## AlAu [P2<sub>1</sub>/m, No. 11], Au-rich by 0.2 at.%, β = 92°
RPBE + dilute-defect thermodynamics results
remark: the same calculation in r2SCAN missed its lab check on diffusion in compounds
effective activation energy at 300 °C of diffusion by the Al vacancy, formation plus migration (across (001)): 0.93 eV
effective activation energy at 300 °C of diffusion by the Au interstitial, formation plus migration (across (001)): 1.96 eV

## Al<sub>2</sub>Pt [Fm-3m, No. 225], 0.2 at.% Pt-rich
RPBE + dilute-defect thermodynamics results
remark: the same calculation in r2SCAN missed its lab check on diffusion in compounds
effective activation energy for Al vacancy-mediated diffusion at 300 °C (formation + migration): 2.41 eV
total effective activation energy for diffusion by vacancy pairs (divacancies) at 300 °C, formation plus migration: 4.48 eV
total effective activation energy Q for diffusion by Al_i at 300 °C, sum of interstitial formation and migration terms: 2.03 eV
total effective activation energy Q for diffusion by Pt_i at 300 °C, sum of interstitial formation and migration terms: 2.35 eV

## Al<sub>2</sub>Y [Fd-3m, No. 227], 0.2 at.% Y-rich
PBEsol + dilute-defect thermodynamics results
remark: the same calculation in r2SCAN missed its lab check on diffusion in compounds
effective activation energy for Al vacancy-mediated diffusion at 300 °C (formation + migration): 1.90 eV
effective activation energy for Y vacancy-mediated diffusion at 300 °C (formation + migration): 3.71 eV
effective activation energy for diffusion via the Al antisite-vacancy pair at 300 °C (formation + migration): 7.92 eV
effective activation energy for diffusion via the Y antisite-vacancy pair at 300 °C (formation + migration): 1.95 eV
total effective activation energy for diffusion by vacancy pairs (divacancies) at 300 °C, formation plus migration: 4.69 eV
total effective activation energy Q for diffusion by Al_i at 300 °C, sum of interstitial formation and migration terms: 4.50 eV